Calculated properties

r2SCAN gives InGa3P2Sb2 [Pm] (-3% uniaxial strain along [100]) a near-Fermi-level density of states (DOS, window half-width ≈ 0.2 eV) of 0.031 states/eV per atom, a total energy per atom referenced to zero strain of 9.244 meV/atom and a stress along the uniaxial loading direction (positive for tension) of -3.933 GPa. TASK predicts that AgAuCuSbTe4 [#16] has a near-Fermi-level density of states (DOS, window half-width ≈ 0.2 eV) of 0.606 states/eV per atom. PBEsol gives RuTi5 [#65] (+3% [100] uniaxial strain) a near-Fermi-level density of states (DOS, window half-width ≈ 0.2 eV) of 1.292 states/eV per atom, a total energy per atom referenced to zero strain of 7.691 meV/atom and a stress along the uniaxial loading direction (positive for tension) of 5.110 GPa. vdW-DF-C09 predicts that Ni6SiGa [P4/mmm] has a near-Fermi-level density of states (DOS, window half-width ≈ 0.2 eV) of 1.047 states/eV per atom and a largest atomic spin magnetic moment of 0.000 μ_B. r2SCAN+rVV10 predicts that Al3Ru2 [#139] (sheared by +1.12% between the [100] and [001] axes) has a near-Fermi-level density of states (DOS, window half-width ≈ 0.2 eV) of 0.249 states/eV per atom. HSE06 predicts that AuHfZn2 [#216] has a near-Fermi-level density of states (DOS, window half-width ≈ 0.2 eV) of 0.284 states/eV per atom and an avg. Fermi velocity v_F of 8.373 10⁵ m/s. LDA gives Au2In [#63] (in the unit cell of Li2In) a near-Fermi-level density of states (DOS, window half-width ≈ 0.2 eV) of 0.244 states/eV per atom. AM05 predicts that NbZn [#11] has a near-Fermi-level density of states (DOS, window half-width ≈ 0.2 eV) of 0.648 states/eV per atom. LDA predicts that ScV5 [#65] has a near-Fermi-level density of states (DOS, window half-width ≈ 0.2 eV) of 1.576 states/eV per atom. PBEsol predicts that Au2Sc3Zn3 [#189] has a near-Fermi-level density of states (DOS, window half-width ≈ 0.2 eV) of 0.765 states/eV per atom. LDA predicts that Mo2SbSn3 [#42] has a near-Fermi-level density of states (DOS, window half-width ≈ 0.2 eV) of 0.500 states/eV per atom. r2SCAN gives AlCa2N4 [#139] a near-Fermi-level density of states (DOS, window half-width ≈ 0.2 eV) of 0.818 states/eV per atom. PBEsol gives SiSnZn5 [#123] a near-Fermi-level density of states (DOS, window half-width ≈ 0.2 eV) of 0.300 states/eV per atom. HSE06 predicts that AgCu2Hf3 [#123] has a near-Fermi-level density of states (DOS, window half-width ≈ 0.2 eV) of 0.892 states/eV per atom. HSE06 predicts that RuB [P-6m2] (+1% biaxial strain in the (10-10) plane) has a near-Fermi-level density of states (DOS, window half-width ≈ 0.2 eV) of 0.202 states/eV per atom, an avg. Fermi velocity v_F of 8.710 10⁵ m/s, a total energy per atom referenced to zero strain of 4.505 meV/atom and an average in-plane stress (tensile positive) of 7.275 GPa. PBEsol predicts that HfCuGaAl [Pmmm] has a near-Fermi-level density of states (DOS, window half-width ≈ 0.2 eV) of 0.331 states/eV per atom, an avg. Fermi velocity v_F of 6.430 10⁵ m/s, a G_H of 76.51 GPa, a Young's modulus (Voigt–Reuss–Hill average) of 191.3 GPa, a free-carrier plasma energy averaged over all directions of 5.167 eV and an orientationally averaged ρλ figure of merit of 13.86 10⁻¹⁶ Ω m². r2SCAN predicts that HgMnSe2 [#160] (remark: not the ground state) has a near-Fermi-level density of states (DOS, window half-width ≈ 0.2 eV) of 0.027 states/eV per atom, a spin polarisation in the vicinity of the Fermi level of 85.27 % and a largest atomic spin magnetic moment of 4.535 μ_B. PBEsol gives Rb2NaHgF6 [Fm-3m] (remark: doubtful: the average over energy may be far from the value at the Fermi level itself, and can even change the other way) a near-Fermi-level density of states (DOS, window half-width ≈ 0.2 eV) of 0.834 states/eV per atom. r2SCAN gives Au2P2Zr [#164] a near-Fermi-level density of states (DOS, window half-width ≈ 0.2 eV) of 0.121 states/eV per atom. HISS gives TaNb2Si6 [C222] a near-Fermi-level density of states (DOS, window half-width ≈ 0.2 eV) of 0.278 states/eV per atom. TASK predicts that Ga3Al2N3As2 [R3m] has a near-Fermi-level density of states (DOS, window half-width ≈ 0.2 eV) of 0.084 states/eV per atom. HSE06 gives NbPt2S2Se4 [#156] a near-Fermi-level density of states (DOS, window half-width ≈ 0.2 eV) of 0.218 states/eV per atom. PBEsol gives AgAu [#51] a near-Fermi-level density of states (DOS, window half-width ≈ 0.2 eV) of 0.251 states/eV per atom, an avg. Fermi velocity v_F of 12.02 10⁵ m/s, a G_H of 36.32 GPa, a Young's modulus (Voigt–Reuss–Hill average) of 100.6 GPa, a Poisson's ratio ν_H in the Hill approximation of 0.385 and a longitudinal sound velocity v_l (polycrystalline) of 3.583 km/s. r2SCAN predicts that epsilon-tricobalt nitride ((11-20)-plane biaxial strain: -2.25%) has a near-Fermi-level density of states (DOS, window half-width ≈ 0.2 eV) of 0.913 states/eV per atom, a spin polarisation in the vicinity of the Fermi level of -62.89 % and a largest atomic spin magnetic moment of 1.282 μ_B. HSE06 gives InNi6Ta [#187] a near-Fermi-level density of states (DOS, window half-width ≈ 0.2 eV) of 0.305 states/eV per atom. PBEsol gives LaTiPt2Al [I-4m2] a near-Fermi-level density of states (DOS, window half-width ≈ 0.2 eV) of 1.024 states/eV per atom, a G_H of 28.18 GPa, a Young's modulus (Voigt–Reuss–Hill average) of 78.93 GPa, a second-order elastic constant C11 of 158.2 GPa, a second-order elastic constant C12 of 117.9 GPa and a second-order elastic constant C13 of 114.6 GPa. PBEsol predicts that Cu2TaTi [#10] has a near-Fermi-level density of states (DOS, window half-width ≈ 0.2 eV) of 0.770 states/eV per atom, an avg. Fermi velocity v_F of 3.962 10⁵ m/s, a G_H of 42.40 GPa, a Young's modulus (Voigt–Reuss–Hill average) of 116.3 GPa, a Poisson's ratio ν_H in the Hill approximation of 0.371 and a longitudinal sound velocity v_l (polycrystalline) of 4.494 km/s. HSE06 gives Si6TaVZr [#3] a near-Fermi-level density of states (DOS, window half-width ≈ 0.2 eV) of 0.205 states/eV per atom. r2SCAN predicts that F5Fr2Zn [#123] (ε = +2% along [110], all other strain components zero) (remark: doubtful: the average over energy may be far from the value at the Fermi level itself, and can even change the other way) has a near-Fermi-level density of states (DOS, window half-width ≈ 0.2 eV) of 0.884 states/eV per atom. r2SCAN+SOC predicts that Ba2NiO6Sb [#225] has a near-Fermi-level density of states (DOS, window half-width ≈ 0.2 eV) of 0.167 states/eV per atom. revTPSS predicts that CaCuPN [P4/nmm] has a near-Fermi-level density of states (DOS, window half-width ≈ 0.2 eV) of 0.186 states/eV per atom. r2SCAN gives LaTiAs2 [R-3m] a near-Fermi-level density of states (DOS, window half-width ≈ 0.2 eV) of 0.624 states/eV per atom, an avg. Fermi velocity v_F of 3.670 10⁵ m/s, a free-carrier plasma energy averaged over all directions of 3.563 eV, an unscreened plasma energy in the basal plane of 3.439 eV, a free-carrier plasma energy in the c direction of 3.798 eV and an orientationally averaged ρλ figure of merit of 16.82 10⁻¹⁶ Ω m².